Computed values

amorphous SiO2 with 4.1 OH per nm², reaction O-[C4H12NSi]* + AlMe3 → O-AlMe2* + [C4H12NSi]Me (AlMe3 = trimethylaluminium) at a full inhibitor layer of bis(dimethylamino)dimethylsilane (bound by SiMe2(NMe2)2 + H* → SiC4H12N* + C2H7N; 2.1 per nm²), 1.45 nm² cell by rev-vdW-DF2//r2SCAN+rVV10 (remark: not checked against measurements; one patch of a glass that a learned potential made; other bonds change too; the slab has a lower form) -> reaction energy from the separated reactants to the separated products -1.00 eV